formula, symmetry, functional, E_vac − E_F [eV]
trigonal In2Te(0001) surface, P-3m1, r2SCAN+rVV10, 3.81
monoclinic Hf2TiC2(001) surface, C2/m, DFT (r2SCAN), 2.81
B2 RhBe(210) surface, -, DFT (r2SCAN), 4.56
NiAs-type AlP(10-12) surface, P6_3/mmc, DFT (r2SCAN), 4.77